Calculated properties

| Crystal | Symmetry | System | Functional | Remark | Hole mass (harmonic mean over directions) [m_e] |
|---|---|---|---|---|---|
| NaLiNb2O6 | R3 | ε_biax = -3.6% in the (0001) plane | DFT (PBE) | doubtful | 2.356 |